Calculated properties

We ran GGA-PBEsol on In2Sc6BN in P4/mmm and found that its Voigt–Reuss–Hill shear modulus is 77.63 GPa, its polycrystalline Young's modulus (Hill) is 183.9 GPa, its elastic stiffness constant C11 is 200.4 GPa, its elastic stiffness constant C12 is 45.08 GPa, its elastic stiffness constant C13 is 42.65 GPa and its elastic stiffness constant C33 is 214.2 GPa.
We ran MACE-MPA-0 (machine-learned potential) on CdCeCu2 in P63/mmc and found that its Voigt–Reuss–Hill shear modulus is 27.17 GPa, its polycrystalline Young's modulus (Hill) is 71.16 GPa, its elastic stiffness constant C11 is 97.94 GPa, its elastic stiffness constant C12 is 46.53 GPa, its elastic stiffness constant C13 is 42.28 GPa and its elastic stiffness constant C33 is 102.4 GPa.